Computed values

LiPrO₂ (P2₁/c, monoclinic) / Boltzmann equation in r2SCAN / share of the lattice thermal conductivity that is tunnelling between modes at 300 K by the Boltzmann equation in r2SCAN: 18.79 % / ratio of the lattice thermal conductivity in r2SCAN at 300 K in the best direction to that in the worst: 1.32 / lattice thermal conductivity in r2SCAN at 300 K in the worst direction: 2.68 W/(m K) / mean width of the phonons, as a share of their frequency, in r2SCAN at 300 K: 6.2 % / mean lattice thermal conductivity at 300 K by the Boltzmann equation in r2SCAN: 3.02 W/(m K)
SrTa₈O₁₄ (Pbam, orthorhombic) / Boltzmann equation in r2SCAN / share of the lattice thermal conductivity that is tunnelling between modes at 300 K by the Boltzmann equation in r2SCAN: 6.46 % / ratio of the best direction's lattice thermal conductivity to the worst's at 300 K by the Boltzmann equation in r2SCAN: 1.76 / lattice thermal conductivity in its worst direction at 300 K by the Boltzmann equation in r2SCAN: 4.15 W/(m K) / mean width of the phonons, as a share of their frequency, at 300 K by the Boltzmann equation in r2SCAN: 1.26 % / mean lattice thermal conductivity at 300 K by the Boltzmann equation in r2SCAN: 5.54 W/(m K)